Formula	Space group	Method	Result
Cr2(NH3)6(NH2)3I3	P63/mmc, hexagonal	r2SCAN+rVV10 shifted to the HSE06 gap	n(E ⊥ c) at 589 nm 1.75; refractive index nc at 589 nm 1.78
Tl3Mn2PaS6	C2/m, monoclinic	r2SCAN shifted to the HSE06 gap	refractive index at 589 nm nearly parallel to a* 3.56; refractive index nb at 589 nm 3.57; n(589 nm) at 4° from c 4.04
Ga2O(PO4)	P-1, triclinic	r²SCAN	atomic volume 10.6 Å3/atom
TiCoAl2	Cmcm, orthorhombic	r²SCAN	unscreened Drude plasma frequency ħω_p 3.73 eV; minimum unscreened plasma energy over polarizations 2.96 eV; lowest bulk plasmon energy 17.03 eV; percentage of solar radiation absorbed by an opaque slab 46 %; visible light transmittance of a 10 nm film 27 %; hyperbolic window width 0.00 eV
FrAmI3	Cmcm	r2SCAN+rVV10	first-neighbor distance r(Am–I) 3.20 Å; first-neighbor distance r(Fr–I) 3.93 Å
NpI3Cl	Cmcm, orthorhombic	r2SCAN+rVV10	electron effective mass m* 14.00 mₑ
RbAlSiO4	Pna21	r²SCAN	number of electrons in occupied 2p states per O atom 5.2; band center ε_2p − E_VBM of occupied O states -2.26 eV
Li3CrO4	P212121, orthorhombic	r2SCAN+U	elastic stiffness constant C11 82.0 GPa; elastic stiffness constant C12 47.7 GPa; elastic stiffness constant C13 44.0 GPa; elastic stiffness constant C22 116 GPa; elastic stiffness constant C23 61.6 GPa; elastic stiffness constant C33 114 GPa
YPd5Ge2	Immm, orthorhombic	r²SCAN	elastic stiffness constant C11 172 GPa; elastic stiffness constant C12 112 GPa; elastic stiffness constant C13 118 GPa; elastic stiffness constant C22 258 GPa; elastic stiffness constant C23 120 GPa; elastic stiffness constant C33 187 GPa
FrNaHgTe2	Cmme	r2SCAN+rVV10	ΔEf -0.84 eV/atom
Mg3Pd2Zn2Ga4	P-3m1, trigonal	r²SCAN	calculated bandgap 0.00 eV
TiSnO3	P21/m, monoclinic	r2SCAN+rVV10 shifted to the HSE06 gap	refractive index n for 589 nm light polarised normal to (001) 2.34; refractive index nb at 589 nm 2.39; refractive index na at 589 nm 2.53
BiNiSbO6	P42nm, tetragonal	r2SCAN+U	average Bi Bader charge 2.66 e; average Ni Bader charge 1.41 e; average Sb Bader charge 3.08 e; average O Bader charge -1.19 e
Ta2V3Rh	P63/mmc	r²SCAN	number of electrons in occupied 5d states per Ta atom 4.0; band center ε_5d − EF of occupied Ta states -2.10 eV; number of electrons in occupied 3d states per V atom 4.0; band center ε_3d − EF of occupied V states -1.74 eV; number of electrons in occupied 4d states per Rh atom 8.1; band center ε_4d − EF of occupied Rh states -3.73 eV
Ag2CuTeSe4	I-4, tetragonal	r2SCAN+rVV10	bulk resistivity times mean free path along the axis where the product is largest 65.1 ×10⁻¹⁶ Ω m²
La2Pt4Zn3Sn	P-4m2	r²SCAN	mean Bader atomic volume of lanthanum 21.5 Å3; mean Bader atomic volume of platinum 24.5 Å3; mean Bader atomic volume of zinc 13.4 Å3; mean Bader atomic volume of tin 19.6 Å3
RbNi4As3	P4/mmm, tetragonal	r²SCAN	Re εr at 633 nm wavelength -8.5; imaginary permittivity ε″ at 633 nm 16
K6Br2Cl3F	C2/m, monoclinic	r2SCAN + SOC	hole-band spin splitting 0.00 meV; valence-band spin-splitting constant 0.00 eV Å; conduction band spin-splitting energy 0.00 meV; conduction band spin splitting parameter αc 0.00 eV Å
NiCr7O12	R3c, rhombohedral	r2SCAN+U	first-neighbor distance r(Cr–O) 1.94 Å; first-neighbor distance r(Ni–O) 1.99 Å
Mg4ZnIn3	P4/mmm, tetragonal	r²SCAN	colour parameter L* 93; a* (CIELAB colour) -3; yellowness (b*) 0.00; metric chroma C*ab 3
BaCrS2	P4/nmm, tetragonal	r²SCAN	λ at the reflectance dip 720 nm; R_min at the reflectivity dip 14 %
Ba4Sr3Mg	P4/mmm, tetragonal	r²SCAN	plasma frequency ωp 1.84 eV; root mean square (RMS) electron velocity on the Fermi surface 3.11 ×10⁵ m/s; figure of merit ρ0λ 49.5 ×10⁻¹⁶ Ω m²; smallest principal plasma frequency 1.09 eV; largest principal plasma frequency 2.12 eV; ρ0λ along the best axis 37.7 ×10⁻¹⁶ Ω m²
Ac2NpO5	C2/c	r2SCAN+U	Js 0.25 T
Ti5Rh2In4	Pbam	r²SCAN	rhodium electric field gradient (Vzz) 8.14 ×10²¹ V/m²; EFG asymmetry (Rh) 0.49